Calculated properties

At the PBEsol on r²SCAN+rVV10 geometries level, a free-standing (100) film of 2 cation layers cut from cubic (Fm-3m) HfO2 (bare, held to its symmetry) (remark: not checked against measurements; keeps its phase only while its symmetry is held) shows a specific surface energy (mean of both faces) of 2.93 J/m2, an E_rel (reference: bulk monoclinic P21/c) of 2529.1 meV per cation and a magnitude of the vacuum-level step across the film of 0.00 eV.
According to LDA on r²SCAN+rVV10 geometries, a free-standing (011) film of 5 cation layers cut from monoclinic (P21/c) ZrO2 (bare) (remark: not checked against measurements) has a specific surface energy (mean of both faces) of 1.88 J/m2, an E_rel (reference: bulk monoclinic P21/c) of 888.1 meV per cation and a magnitude of the vacuum-level step across the film of 0.36 eV.
According to r²SCAN on r²SCAN+rVV10 geometries, an unsupported 6-cation-layer (010) slab cleaved from ferroelectric o-Hf₀.₅Zr₀.₅O₂ (Pca21) (polar axis along c, alternating Hf/Zr layers, 2 extra O per 27 Å² on each face, bound as peroxide) (remark: not checked against measurements) has a specific surface energy (mean of both faces, relative to the crystal and free O2 at 0 K) of 2.14 J/m2, a total energy referenced to the bulk monoclinic (P21/c) crystal and isolated O₂ molecules at T = 0 K of 647.1 meV per cation, a parent bulk phase energy with the monoclinic (P21/c) bulk set to zero of 54.6 meV per cation, an energy of the peroxide-bearing film minus that of the bare film and the O₂ consumed, per added O of 0.152 eV and a magnitude of the vacuum-level step across the film of 0.01 eV.